According to B3LYP-D4/C-PCM with 12 explicit outer waters, the water-solvated [Zr(C₂O₄)(OH)₂(H₂O)₃] complex (pentagonal bipyramidal, singlet, ligand bound by 2 carboxyl O; ligand, in any protonation state: oxalate) has a mean bond length from Zr to the ligand's carboxyl O of 2.194 Å, a mean bond length from Zr to hydroxide of 2.040 Å, a mean bond length from Zr to water of 2.285 Å, a number of hydrogen bonds donated to the outer waters of 7 and a number of hydrogen bonds accepted from the outer waters of 5.